Computed values

1. SiHI₃_ad → SiI₃_ad + H_ad on δ-Ni₂Si (100) (Ni-terminated, axes b < a < c): harmonic transition-state theory on rev-vdW-DF2 (remark: this method missed its lab check on barriers; it probably has a faster way to split) log10 of the forward rate coefficient in s⁻¹ at 200 °C 13.0, log10 of the forward rate coefficient in s⁻¹ at 300 °C 13.0, log10 of the forward rate coefficient in s⁻¹ at 400 °C 13.0, log10 of the reverse rate constant in s⁻¹ at 300 °C, per site at unit coverages 7.3, log10 of the probability of reaction per surface impingement from the gas at 300 °C 0.0